Simulation summary

PBEsol+D3(BJ) run on Li2Ga [Cmcm], (010) surface, 4.7 Å film finished: work function = 3.37 eV
PBEsol run on GeSi2N4 [#9], Ge-site In (In_{Ge}), substitution level 1/4 finished: lattice constant a = 6.576 Å, lattice constant b = 9.465 Å, lattice constant c = 5.731 Å, mean distance from the doped site to its 4 nearest neighbours = 2.056 Å, change in volume per atom = 3.335 %
LDA run on BP [#194], two-dimensional (2D) nanosheet, 2 layers thick finished: electron affinity = 5.09 eV
PBE0@PBE run on ordered Sn0.5Ge0.5S0.5Se0.5 [#160], (11-20) surface plane, thickness t = 4.0 Å finished: electron affinity = 3.16 eV
PBE+D3 run on ordered InP0.8As0.2 [#8], neutral missing In atom (v_{In}) (site 5 of 5), 30-atom supercell, referenced to the pure elements (remark: doubtful: it includes the strain energy of another functional's geometry) finished: defect formation energy = 3.61 eV
r2SCAN run on Ge3N4 [I-43d], Hf substituting for Ge, 1 in 12 finished: calculated widest gap near the Fermi level = 2.155 eV, calculated gap between filled and empty levels = 2.155 eV
LDA run on Cd3Zn3TeS2Se3 [P31m], (10-10) surface, 18.9 Å film finished: calculated smallest direct gap = 1.261 eV
r2SCAN run on Cu4Al3 [C2/m], (100) surface, 8.4 Å film (remark: doubtful: it includes the strain energy of another functional's geometry) finished: surface energy = 1.50 J/m²